- HfO$_{2}$ in the tetragonal P42/nmc phase with 6.25% aluminum and 6.25% niobium substitution on the cation sublattice, clamped to the polar phase's (001) plane at -2% biaxial strain, in its own lowest orientation, one quasi-random Hf28Al2Nb2O64 cell: DFT-LDA (remark: the same calculation in r2SCAN+rVV10 missed its lab check; the tetragonal cell is distorted, and is tetragonal only on average) mean static dielectric constant at fixed strain 26.3, mechanically clamped static dielectric constant in the film's thickness direction, with the fourfold axis in that direction 17.9, smallest principal value of ε$_{r}$^S (static) 17.8, intermediate principal value of the clamped static dielectric tensor 26.8, largest principal static dielectric constant at fixed strain 34.2
- thermal ALD of Mo on Mo(110) from MoF5, then chd, doses: 10 Pa for 2 s then 100 Pa for 10 s, with 5 s purges, chd: 1,3-cyclohexadiene: a mean-field microkinetic model on optB88-vdW//rev-vdW-DF2 (worse than guessing on published processes) (remark: this model missed its lab check; no growth of Mo, with solid MoF3 favoured; that may be false, as this functional puts deposition too far uphill) net GPC (Mo, 200 °C) 0.00 atoms/nm², net GPC (Mo, 300 °C) 0.00 atoms/nm², net GPC (Mo, 400 °C) 0.00 atoms/nm²
- perovskite KTaO3, (001) film at -1% biaxial strain, space group P4mm, pseudocubic axes a ≤ b, single domain at 0 K and fixed strain: r2SCAN+rVV10 with PBEsol's Born charges and ε∞ (remark: this method missed its lab check; functionals disagree on how polar it is; seems to include a switch that may be irreversible; the cell is polar, so this may be a frozen ferroelectric's response; the soft mode is very sensitive to the pseudopotentials) ΔD/(ε$_{0}$ ΔE) normal to the film between E = ±1 MV/cm 213, out-of-plane induced polarization at 1 MV/cm (stiffer sense) 7.01 μC/cm2, out-of-plane energy storage density at 1 MV/cm (stiffer polarity) 2.88 J/cm³
- I loss from FeI(CO)$_{4}$⁺ to give Fe(CO)$_{4}$⁺ in the gas phase: ωB97M-V//ωB97X-D3(BJ) (remark: not checked against measurements; far from the other functionals; a ground state's spin is unsure) dissociation energy (T = 0 K) 1.25 eV
- Me-amd* + CH$_{3}$CH$_{2}$OH* → HMe-amd* + CH$_{3}$CH$_{2}$O* on the Ru(0001) surface, HMe-amd: N,N'-dimethylacetamidine, Me-amd: N,N'-dimethylacetamidinate: RPBE//rev-vdW-DF2 E$_{TS}$ − E$_{IS}$, with the reactants adsorbed separately as the initial state 0.37 eV
- H interstitial in a stack of monoclinic HfO$_{2}$(010) between two TiN(001) electrodes with 3.7 more O per nm², 2.2 Å from the electrode's outer plane at interface 1, 9.4×10¹³ per cm²: r²SCAN (remark: one site in one model; only its sign was checked against measurements) ΔΦ$_{e}$, positive for increasing effective work function 0.02 eV
- bare TiN(100) surface, reaction Mo(PhEt)2 → Mo(PhEt)* + PhEt* (Mo(PhEt)2 = bis(ethylbenzene)molybdenum) at a full inhibitor layer of trimethoxy(propyl)silane (bound by Si(nPr)(OMe)3 → SiC5H13O2* + CH3O*; 1.7 per nm²), less one molecule per cell,, 1.78 nm² cell, gas at 10 Pa: transition-state theory on optB88-vdW//r2SCAN+rVV10 (remark: not checked against measurements; a spectator ligand has slipped on or left its metal; an unconfirmed saddle; its electronic state is in doubt; with estimated vibrations) log10 of the rate constant from the adsorbed state in s⁻¹ at 250 °C -6.0
- the gas-phase dissociative electron attachment e⁻ + Si(NMe2)2(OMe) → Si(NMe2)2 + OCH3⁻: PBE0-D3(BJ)//ωB97X-D3(BJ) (remark: not checked against measurements) thermodynamic energy threshold E$_{thr}$ at 0 K 1.48 eV
- first intermediate in the aqueous cleavage of the Ge-O bond of GeCl(OH)2-OGeH3 (a cluster model of GeO2) by acid hydrolysis with H3O⁺, 3 further explicit waters, etchant at 1 mol/L, associative path; at this point: adduct: ωB97M-V/SMD//B3LYP-D4 Wiberg bond order (WBO) of the germanium–oxygen bond to the leaving group 0.58, charge of the central Ge in Knizia's intrinsic atomic orbital scheme 1.62 e, IAO charge on the leaving O -0.78 e
- the gas-phase protolysis MoH2Cp2 + HI → MoHCp2I + H2: ωB97X-D3(BJ) activation entropy at 298 K and 1 bar relative to the separated reactants on the singlet surface -135.3 J/(mol K), zero-point vibrational energy contribution to the enthalpy of activation from separated reactants along the singlet path 4.3 kJ/mol
- S atom elimination from HCS upon gas-phase electron capture to leave the CH⁻ anion: B2GP-PLYP-D3(BJ)//ωB97X-D3(BJ) (remark: not checked against measurements) thermodynamic energy threshold E$_{thr}$ at 0 K 4.79 eV
- isolated neutral Mn–Ta diatomic system, lowest electronic state found: scalar-relativistic r2SCAN relative energy E$_{rel}$ of the second-lowest vs. the lowest electronic configuration found at 1.4 Å 0.94 eV, relative energy E$_{rel}$ of the second-lowest vs. the lowest electronic configuration found at 1.8 Å 0.77 eV, relative energy E$_{rel}$ of the second-lowest vs. the lowest electronic configuration found at 2 Å 0.27 eV
- gas-phase ion-pair formation e⁻ + SiEtF → SiEt⁺ + F⁻ + e⁻: ωB97M-V//ωB97X-D3(BJ) (remark: not checked against measurements) thermodynamic energy threshold E$_{thr}$ at 0 K 9.61 eV
- W in place of Si at the WSi$_{2}$(110) (tetragonal) / TaN(0001) (WC-type, Ta-terminated) coincidence interface, one antisite atom per 0.71 nm², matched at 4:9 surface cells, rotated by 0.2°, TaN strained by 3.1% and 2.3%: GGA-PBEsol (remark: the same calculation in r2SCAN missed its lab check; an idealized interface, with no sites tried inside the TaN; the conductor would break within itself first) Rice–Wang ΔW per antisite atom segregated to the TaN fracture surface (negative if embrittling) 2.59 eV
- O vacancy with added NH near the interface of Si4O5N2 on Si(001), 0.3 Å into the amorphous Si4O5N2 from interface 1: r²SCAN (remark: one site in one model; this method missed its lab check) N-H bond distance, charge state 0 1.023 Å, harmonic N–H stretching wavenumber in charge state 0 3320 cm⁻¹, anharmonic ν̃(N–H) stretch, charge state 0 3104 cm⁻¹, harmonic ν(N-D) at q = 0 2426 cm⁻¹, anharmonic stretch wavenumber of the N-D bond, charge 0 2312 cm⁻¹
- amorphous-phase Y$_{2}$O$_{3}$, reaction Y-O + H2O → Y-OH + H-O of one molecule with one Y-O bond, at one 3.91 Å bond picked for a low transition state, with the attacked Y bonded to 5 O, and the leaving O to 3 Y at angles of 81°, 89° and 136° to the bond, before the molecule comes: r2SCAN+rVV10 (remark: a learned potential made the glass) net Bader charge of the yttrium atom under attack 2.15 e, net atomic charge of the leaving O from Bader analysis -1.44 e